| formula | symmetry | system | method | result |
|---|---|---|---|---|
| Ba2BiTaS6 | Fm-3m, cubic | - | HSE06@PBE | calculated band gap 2.08 eV |
| PbSiCSn | P3m1 | - | r²SCAN | volume 21.6 Å³/atom |
| ScGe2SbS5 | - | atomically thin sheet, biaxial strain ε_∥ = +1% | GGA-PBE | elastic strain energy 1.379 meV per atom; mean in-plane stress (σ_xx + σ_yy)/2 (negative in compression) 1.796 N/m |
| Ag3Al5 | Amm2 | - | GGA-PBEsol | lattice parameter a 2.902 Å; unit-cell parameter b 7.984 Å; lattice parameter c 11.24 Å; density ρ 5.845 g/cc; average nearest-neighbor distance 2.780 Å |